## Al2SbAs [P-4m2], interstitial Fe, an ordered alloy
r²SCAN+rVV10 results
remark: a lower state may be missing
unpaired electrons (charge +1): 3
unpaired electrons (charge 0): 2
local moment on the Fe atom (charge +1, in its PAW sphere): 2.79 μB
local moment on the Fe atom (charge 0, in its PAW sphere): 2.26 μB